Computed values

When the neutral $\mathrm{V_{Ga}}$ defect (site 1 of 4) in ordered In$_{0.375}$Ga$_{0.5}$Al$_{0.125}$Sb [Cm, no. 8] (48-atom cell, from the pure elements) is calculated with HSE (remark: doubtful: it includes the strain energy of another functional's geometry), the defect formation energy is 3.0 eV.
We ran PET-OMat-S (machine-learned potential) on neutral N in an interstitial position (N_i) in Ni4MnY2P3 [P-4m2] (40-atom cell, from the pure elements) and found that its defect formation energy is 0.7 eV.
We ran mBEEF on the neutral $\mathrm{S_{Se}}$ defect (site 2 of 7) in ordered TiPtS$_{0.5}$Se$_{3.5}$ [P3m1, no. 156] (36-atom cell, from the pure elements) (remark: doubtful: it includes the strain energy of another functional's geometry) and found that its defect formation energy is -0.3 eV.
When a neutral H interstitial in KTaO3 [Cmmm] (30-atom cell, from the pure elements) is calculated with BEEF-vdW (remark: doubtful: it includes the strain energy of another functional's geometry), the defect formation energy is 1.4 eV.
We ran GGA-PBEsol on the neutral $\mathrm{Sb_{Al}}$ defect in ordered Ga$_{0.5}$Al$_{0.5}$P$_{0.75}$Sb$_{0.25}$ [C2, no. 5] (32-atom cell, from the pure elements) and found that its defect formation energy is 2.4 eV.
When the neutral $\mathrm{V_{Hf}}$ defect (site 2 of 4) in ordered Hf$_{0.8}$Zr$_{0.2}$S$_{1.8}$Se$_{0.2}$ [P3m1, no. 156] (60-atom cell, from the pure elements) is calculated with rVV10 (remark: doubtful: the cell, or its vacuum, may be too small for this result), the defect formation energy is 5.9 eV.
We ran HSE on the neutral $\mathrm{O_{i}}$ defect in Ir$_{2}$BaO$_{6}$ [P$\bar{3}$1m, no. 162] (27-atom cell, from the pure elements) (remark: doubtful: it includes the strain energy of another functional's geometry) and found that its defect formation energy is 1.3 eV.
When the neutral $\mathrm{V_{Zn}}$ defect (site 3 of 3) in Sn$_{3}$GaZn$_{4}$Sr$_{2}$ [P$\bar{4}$m2, no. 115] (30-atom cell, from the pure elements) is calculated with r²SCAN (remark: doubtful: it includes the strain energy of another functional's geometry), the defect formation energy is 0.6 eV.
When a neutral Y-on-Ba antisite in BaYAgSSe2 [Cmcm] (36-atom cell, from the pure elements) is calculated with GGA-PBEsol, the defect formation energy is 1.9 eV.
We ran GGA-PBEsol on the neutral $\mathrm{Pt_{i}}$ defect in PtCaGe [P31m, no. 157] (27-atom cell, from the pure elements) and found that its defect formation energy is 1.1 eV.
When the neutral $\mathrm{V_{C}}$ defect (site 3 of 3) in Zr$_{8}$C$_{4}$O [P$\bar{4}$m2, no. 115] (26-atom cell, from the pure elements) is calculated with optPBE-vdW (remark: doubtful: it includes the strain energy of another functional's geometry), the defect formation energy is 2.5 eV.
We ran GGA-PBEsol on a neutral missing Ga atom (v_Ga) (12-fold site) in Ga5CoDy [P4/mmm] (28-atom cell, from the pure elements) and found that its defect formation energy is 1.7 eV.
We ran r²SCAN on the neutral $\mathrm{V_{Sc}}$ defect (site 1 of 3) in Sc$_{5}$As$_{4}$Se [Immm, no. 71] (30-atom cell, from the pure elements) and found that its defect formation energy is 3.7 eV.
When the neutral $\mathrm{Hf_{i}}$ defect in Ta$_{2}$Hf$_{2}$C$_{3}$ [P$\bar{1}$, no. 2] (35-atom cell, from the pure elements) is calculated with MACE-MPA-0 (machine-learned potential), the defect formation energy is 7.7 eV.
We ran GGA-PBEsol on the neutral $\mathrm{V_{Ga}}$ defect in GaAgSc [P31m, no. 157] (27-atom cell, from the pure elements) and found that its defect formation energy is 2.2 eV.
We ran PET-OMat-S (machine-learned potential) on the neutral $\mathrm{V_{W}}$ defect in Al$_{5}$W$_{2}$ [P4/mbm, no. 127] (42-atom cell, W-rich) and found that its defect formation energy is 1.1 eV.
When the neutral $\mathrm{V_{Cd}}$ defect (next to 4 S) in ordered CdS$_{0.4}$Se$_{0.6}$ [I$\bar{4}$m2, no. 119] (30-atom cell, from the pure elements) is calculated with HSE (remark: doubtful: it includes the strain energy of another functional's geometry), the defect formation energy is 5.2 eV.
When the neutral $\mathrm{In_{As}}$ defect (site 3 of 3) in ordered In$_{0.5}$Ga$_{0.5}$As$_{0.5}$Sb$_{0.5}$ [Pmm2, no. 25] (24-atom cell, from the pure elements) is calculated with r2SCAN+D3(BJ)-ATM (remark: doubtful), the defect formation energy is 1.9 eV.
When the neutral $\mathrm{V_{Mo}}$ defect (site 2 of 7) in ordered W$_{0.1875}$Mo$_{0.8125}$ [Amm2, no. 38] (32-atom cell, Mo-rich) is calculated with GGA-PBEsol (remark: doubtful), the defect formation energy is 3.0 eV.
We ran GGA-PBEsol on the neutral $\mathrm{N_{i}}$ defect in AlGa$_{3}$N$_{3}$P [Pm, no. 6] (32-atom cell, from the pure elements) and found that its defect formation energy is 2.3 eV.
When the neutral $\mathrm{Sn_{i}}$ defect in SnZr$_{3}$Te$_{8}$ [P6$_{3}$mc, no. 186] (24-atom cell, from the pure elements) is calculated with r²SCAN, the defect formation energy is -0.9 eV.
When a neutral Se vacancy (site 3 of 6) in Ga8TeSe6S [P3m1] (48-atom cell, from the pure elements) is calculated with r2SCAN+D3(BJ), the defect formation energy is 3.3 eV.
We ran r2SCAN+D4 on the neutral $\mathrm{V_{Zn}}$ defect in ZnLiCl$_{3}$ [C2/m, no. 12] (30-atom cell, from the pure elements) (remark: doubtful: it includes the strain energy of another functional's geometry) and found that its defect formation energy is 5.9 eV.
We ran r²SCAN on a neutral Ni-on-Zr antisite (10-fold site) in Zr3Ni4Sb2As2 [Fmm2] (33-atom cell, from the pure elements) and found that its defect formation energy is 3.9 eV.
We ran GGA-PBEsol on a neutral As vacancy in K3Au3As2 [R-3m] (32-atom cell, from the pure elements) and found that its defect formation energy is 2.2 eV.
When the neutral $\mathrm{V_{Y}}$ defect in AgPt$_{9}$Y$_{2}$ [P4/mmm, no. 123] (24-atom cell, from the pure elements) is calculated with MACE-MPA-0 (machine-learned potential), the defect formation energy is 5.4 eV.
When the neutral $\mathrm{H_{i}}$ defect in Mn$_{2}$TaS$_{6}$ [C2/m, no. 12] (27-atom cell, from the pure elements) is calculated with r2SCAN+rVV10, the defect formation energy is 0.4 eV.
We ran vdW-DF-cx on the neutral $\mathrm{v_{In}}$ defect in InMnV$_{6}$ [Pm$\bar{3}$, no. 200] (32-atom cell, from the pure elements) (remark: doubtful: it includes the strain energy of another functional's geometry) and found that its defect formation energy is 2.9 eV.
We ran PET-OMat-S (machine-learned potential) on a neutral Ba vacancy in BaIr [P63/mmc] (32-atom cell, Ba-rich) and found that its defect formation energy is 2.7 eV.
When the neutral $\mathrm{Ge_{i}}$ defect in ordered Sn$_{0.4}$Ge$_{0.6}$ [I4$_{1}$, no. 80] (30-atom cell, Sn-rich) is calculated with HSE (remark: doubtful: it includes the strain energy of another functional's geometry), the defect formation energy is 3.1 eV.
When the neutral $\mathrm{La_{Sr}}$ defect in InLa$_{2}$SrN [P4/mmm, no. 123] (30-atom cell, from the pure elements) is calculated with r2SCAN+D3(BJ)-ATM, the defect formation energy is -0.5 eV.
We ran LAK on the neutral $\mathrm{V_{S}}$ defect (site 4 of 6) in HgCd$_{4}$MgS$_{6}$ [Cm, no. 8] (36-atom cell, from the pure elements) (remark: doubtful: it includes the strain energy of another functional's geometry) and found that its defect formation energy is 1.8 eV.